First-principles data

[transition-state theory on r²SCAN+rVV10 (no better than guessing on published processes)] bare Cu(111) versus 4H-SiC(0001), with one OH on each top Si atom, initial uptake of tetrakis(tert-butoxo)hafnium with no inhibitor, precursor at 10 Pa (remark: this method missed its lab check on sticking probabilities; first steps on ideal surfaces, not a film's selectivity; the limits are for a further step that takes 1 s or no time; this approach missed its lab check on selectivity): log₁₀ of uptake rate on Cu(111) over hydroxylated SiC (lower limit, 350 °C) = 4.1, upper bound of log10 of the Cu(111)-to-hydroxylated-SiC uptake-rate ratio at 350 °C = 7.8